* Ge(100)-p(2×2) (clean, buckled dimers), Sn atom (in C6H18N3Sn; bonded to 3 N) of reacted Sn(NMe2)4 (split into C6H18N3Sn (on Ge) and C2H6N (on Ge)), 0.78 nm⁻² coverage: r2SCAN+rVV10 (remark: other products may be lower) smallest bonded Sn–N distance 2.07 angstrom, length of the longest tin–nitrogen bond 2.41 angstrom, height above the topmost non-hydrogen atom of the adsorbate-free surface 2.3 angstrom